First-principles data

chlorinated α-Al2O3(0001), with 5.1 terminal Cl and 5.1 bridging OH per nm², recoil ejection of AlCl from the surface, kick along the outward normal to the group fragment of 1 Al and 1 Cl as a whole, which has 3 Al-O bonds to the surface and whose Al lies 2.09 Å below the highest atom, 1.37 nm² cell at 0 K; DFT-r2SCAN; pre-kick mean Al-O bond length to the surface 1.78 angstrom; Al-Cl bond length within the group before the kick 2.09 angstrom; sum of Bader charges over the group's atoms prior to recoil 1.66 e; Bader charge on the kicked Al atom before the kick 2.45 e; average QTAIM charge of the O atoms directly bonded to it before the impulse -1.61 e